Simulation summary

We ran r2SCAN on BiSn$_5$ (P6/mmm, #191) and found that its E$_{form}$ is 0.1 eV atom⁻¹.